| compound | symmetry | theory | energy cost of exfoliation per unit area (ΔE_exf) [meV Å⁻²] |
|---|---|---|---|
| CsNa3O2 | R-3m | rev-vdW-DF2 | 10.1 |
| Bi2Ge2Te5 | P3m1, No. 156 | vdW-DF-cx | 28.8 |